With PBEsol, we obtain for grain-boundary diffusion of Zr along the Σ11 (113)[1-10] symmetric tilt boundary of fcc Al (remark: the same calculation in r2SCAN missed its lab check) an energy of Zr in the substitutional position above its ground-state configuration there of 0.00 eV and an excess energy of the Zr_Al–V_Al defect complex over the most favorable Zr state there of 0.68 eV.
With PBEsol, we obtain for Zr in fcc Cu: grain-boundary diffusion, Σ9 (221)[1-10] symmetric tilt (remark: the same calculation in r2SCAN missed its lab check) an energy of Zr in the substitutional position above its ground-state configuration there of 0.20 eV, an excess energy of the Zr_Cu–V_Cu defect complex over the most favorable Zr state there of 0.00 eV and an energy of the Zr interstitial/interstitialcy relative to the lowest-energy Zr configuration there of 1.01 eV.